P1 Rb1 S3 (space group Immm, orthorhombic), substitutional Sn on the P site, 1 out of 8
functional: GGA-PBEsol
remark: doubtful
total magnetic moment per cell: 0.193 Bohr magnetons
maximum site-projected spin moment: 0.045 Bohr magnetons

Cd3Zn5Te8 (space group Cm), Sb substituting for Te (site 6 of 8), 1 in 24
functional: GGA-PBEsol
remark: doubtful: the moment doesn't fit the electron count, so bands are partly filled on this k-mesh
total magnetic moment per cell: 0.555 Bohr magnetons
maximum site-projected spin moment: 0.089 Bohr magnetons

Mg1 O1 (space group Ibam, orthorhombic), substitutional N on the O site (site 1 of 3), 1 out of 24
functional: r²SCAN
total magnetic moment per cell: 1 Bohr magnetons
maximum site-projected spin moment: 0.668 Bohr magnetons

LuH2O2Cl (space group P21/m), neutral Lu vacancy, 24-atom cell
functional: r2SCAN+D3(BJ)-ATM
total magnetic moment per cell: 3 Bohr magnetons
maximum site-projected spin moment: 1.026 Bohr magnetons

CuBSSe (space group Cc), Br substituting for S, 1 in 10
functional: GGA-PBEsol
total magnetic moment per cell: 1 Bohr magnetons
maximum site-projected spin moment: 0.182 Bohr magnetons

Ba4 I5 P1 (space group P-1, triclinic), substitutional Te on the I site (site 3 of 3), 1 out of 15
functional: TASK
total magnetic moment per cell: 1.018 Bohr magnetons

In2 O4 Sr1 (space group Fd-3m, cubic), substitutional N on the O site, 1 out of 16
functional: SCAN+rVV10
total magnetic moment per cell: 1 Bohr magnetons
maximum site-projected spin moment: 0.579 Bohr magnetons

Cs2 Pb2 S1 Te2 (space group C2/m, monoclinic), neutral Pb antisite on the S site, 28 atoms per supercell
functional: DFT-LDA
total magnetic moment per cell: 2 Bohr magnetons
maximum site-projected spin moment: 1.265 Bohr magnetons

Ni1 O3 Si1 (space group C2/c, monoclinic), neutral vacancy on the O sublattice (site 1 of 3), 40 atoms per supercell
functional: r²SCAN
remark: doubtful: the run may have ended in a false, metastable or unconverged electronic or spin state
total magnetic moment per cell: 14 Bohr magnetons

Mg1 O2 V1 (space group C2/m, monoclinic), neutral Li interstitial defect, 32 atoms per supercell
functional: r²SCAN
remark: doubtful
total magnetic moment per cell: 0.369 Bohr magnetons
maximum site-projected spin moment: 2.221 Bohr magnetons

Cl4 Ta1 (space group C2/m, monoclinic), neutral vacancy on the Cl sublattice (site 1 of 3), 40 atoms per supercell
functional: rVV10
total magnetic moment per cell: 1 Bohr magnetons
maximum site-projected spin moment: 0.183 Bohr magnetons

Bi1 Co1 O3 (space group Pnma, orthorhombic), neutral Bi antisite on the Co site, 40 atoms per supercell
functional: HSE
total magnetic moment per cell: 0.000 Bohr magnetons
maximum site-projected spin moment: 0.029 Bohr magnetons